Simulation summary

Calculations on Ag4AuNiSn2 [P-4m2] with LDA (remark: doubtful) yield a density of states at the Fermi level of 0.353 states/eV per atom. Calculations on GdCu5 [P6/mmm] with GGA-PBE yield a density of states at the Fermi level of 0.624 states/eV per atom and a spin polarization around the Fermi energy of 8.50 %. With GGA-PBE, we obtain for BaMnPbAs [Imm2] a density of states at the Fermi level of 0.525 states/eV per atom and a largest local spin magnetic moment μ_spin of 3.574 Bohr magnetons. With revPBE, we obtain for CTi [Fm3̄m, #225] (with the lattice vectors of VC) a density of states at the Fermi level of 0.140 states/eV per atom. Calculations on HfNbO₆Pb₂ [P4/mmm, #123] (at 9 gigapascals) with revPBE yield a density of states at the Fermi level of 0.406 states/eV per atom. With revPBE, we obtain for O₄TiW [Cmmm, #65] (ε_biax = +2% in the (010) plane) a density of states at the Fermi level of 0.715 states/eV per atom and a direction-averaged in-plane stress σip (positive for tension) of 10.09 GPa. With SCAN, we obtain for FeTe₂ [P6₃/mmc, #194] a density of states at the Fermi level of 0.362 states/eV per atom, a spin polarization around the Fermi energy of 50.64 % and a largest local spin magnetic moment μ_spin of 2.485 Bohr magnetons. Calculations on ordered TiSeS₀.₅Te₀.₅ [P3m1, #156] with LDA (VWN) yield a density of states at the Fermi level of 0.557 states/eV per atom.